C (Fd-3m), Mg on C's site, charge +1, spin 3/2, about Td symmetry, nucleus: C with 4 C at 1.49 to 1.55 Å, 1.49 Å from the atom with the most spin, mean of 12 alike by r²SCAN on HSE06 geometries (remark: in a test radical the isotropic part was over 25% off the all-electron value) → isotropic ¹³C hyperfine coupling a -4.77 MHz, axial ¹³C hyperfine coupling b (A∥ = a + 2b) 1.00 MHz
4H-SiC, carbon vacancy paired with germanium replacing silicon, 4H polytype, charge -1, spin 1/2, on the hexagonal site of C and the hexagonal site of Si, about C1 symmetry, nucleus: C with 4 Si at 1.87 to 1.91 Å, 4.74 Å from the atom with the most spin by HSE06 → isotropic ¹³C hyperfine coupling a 23.3 MHz, axial ¹³C hyperfine coupling b (A∥ = a + 2b) 3.95 MHz, net spin on the atom (in its Voronoi cell) 0.038 electrons, net s spin on the atom (in its PAW sphere) 0.004 electrons, net p spin on the atom (in its PAW sphere) 0.021 electrons